{"compound": "In₄As₃Bi", "space_group": "P-43m", "method": "r2SCAN", "Hill shear modulus [GPa]": 24.56, "Young's modulus E in the Hill approximation [GPa]": 63.43, "elastic constant C11 [GPa]": 72.56, "elastic constant C12 [GPa]": 39.72, "elastic constant C44 [GPa]": 32.16, "Poisson's ratio (Hill)": 0.291}